DFT results

HSE06 gives one absorbed water molecule (undissociated or split into a hydroxyl pair) in an amorphous oxide with cation ratio In:Ga:Zn = 10:1:1 (at a site beside a void where it rests at charge 0 as two hydroxyls, with O bonded to In at 2.26 Å, In at 2.32 Å, In at 2.33 Å, and O bonded to In at 2.15 Å, In at 2.18 Å) (remark: a learned potential made the glass; not checked against measurements, and a related check on crystals missed; one site in one model) an energy of two hydroxyls relative to the intact molecule of -0.75 eV.
HISS predicts that one absorbed water molecule (undissociated or split into a hydroxyl pair) in an amorphous oxide with cation ratio In:Ga:Zn = 2:1:1 (at a site beside a void where it rests at charge 0 as two hydroxyls, with O bonded to In at 2.15 Å, In at 2.18 Å, In at 2.45 Å, and O bonded to Zn at 1.95 Å, In at 2.11 Å) (remark: a learned potential made the glass; not checked against measurements, and a related check on crystals missed; one site in one model) has an energy of two hydroxyls relative to the intact molecule of -0.36 eV.
HISS predicts that an interstitial H2O (molecular or as 2 OH) in amorphous InGaZnO4 quenched at 3 K/ps (at a site beside a void where it rests at charge 0 as two hydroxyls, with O bonded to Zn at 2.17 Å, In at 2.21 Å, Ga at 2.31 Å, and O bonded to Ga at 1.99 Å, In at 2.15 Å) (remark: a learned potential made the glass; not checked against measurements, and a related check on crystals missed; one site in one model) has an energy of two hydroxyls relative to the intact molecule of -0.44 eV.
HISS predicts that one added water molecule (whole or as two hydroxyls) in amorphous In-Ga-Zn oxide (In:Ga:Zn = 2:3:1) (at a site beside a void where it rests at charge 0 as a whole molecule, with O bonded to In at 2.26 Å) (remark: a learned potential made the glass; not checked against measurements, and a related check on crystals missed; one site in one model) has an energy of two hydroxyls relative to the intact molecule of 0.14 eV.
HSE06 predicts that one absorbed water molecule (undissociated or split into a hydroxyl pair) in an amorphous oxide with cation ratio In:Ga:Zn = 1:2:1 (at a site beside a void where it rests at charge 0 as two hydroxyls, with O bonded to Ga at 1.88 Å, In at 2.18 Å, and O bonded to Ga at 1.90 Å, In at 2.33 Å) (remark: a learned potential made the glass; not checked against measurements, and a related check on crystals missed; one site in one model) has an energy of two hydroxyls relative to the intact molecule of -0.60 eV.
HSE06 (relaxed in HSE06) gives one absorbed water molecule (undissociated or split into a hydroxyl pair) in an amorphous oxide with cation ratio In:Ga:Zn = 1:1:2 (at a site beside a void where it rests at charge 0 as two hydroxyls, with O bonded to Ga at 1.91 Å, In at 2.13 Å, and O bonded to Zn at 1.98 Å, In at 2.21 Å) (remark: a learned potential made the glass; not checked against measurements, and a related check on crystals missed; one site in one model; includes a lasting rearrangement of the glass) an energy of two hydroxyls relative to the intact molecule of -0.27 eV.
r2SCAN gives one added water molecule (whole or as two hydroxyls) in amorphous In-Zn oxide (In:Zn = 2:1) (at a site beside a void where it rests at charge 0 as two hydroxyls, with O bonded to Zn at 2.00 Å, In at 2.17 Å, In at 2.56 Å, and O bonded to Zn at 1.93 Å, Zn at 1.98 Å, In at 2.55 Å) (remark: a learned potential made the glass; not checked against measurements, and a related check on crystals missed; one site in one model) an energy of two hydroxyls relative to the intact molecule of -0.62 eV.
HSE06 (relaxed in HSE06) gives one added water molecule (whole or as two hydroxyls) in amorphous Ga-Zn oxide (Ga:Zn = 5:1) (at a site beside a void where it rests at charge 0 as two hydroxyls, with O bonded to Ga at 1.91 Å, Zn at 2.08 Å, and O bonded to Ga at 1.95 Å, Zn at 2.08 Å, Ga at 2.09 Å) (remark: a learned potential made the glass; not checked against measurements, and a related check on crystals missed; one site in one model) an energy of two hydroxyls relative to the intact molecule of -0.39 eV.